compound & symmetry & system & functional & result \\
\hline
AgNCO & No. 160 & constrained to the NaNCO lattice & GW (G₀W₀@PBE) & calculated VBM–CBM gap 3.47 eV \\
LaAuTe$_2$ & No. 7 & - & r2SCAN meta-GGA & theoretical density 6.464 g/cm^3; mean nearest-neighbour (NN) spacing 2.875 Å; lattice parameter a 4.863 Å; lattice parameter c 7.969 Å; ∠(a, c) of the conventional cell 126.8 deg; avg. 1NN shell distance (Te site) 3.015 Å \\